Computed values

MgCoO2 (P2_1/m) | PBEsol+DMFT at 600 K | share of one kind of magnetic ion in the states at the poorer edge of the gap by DMFT: 84 %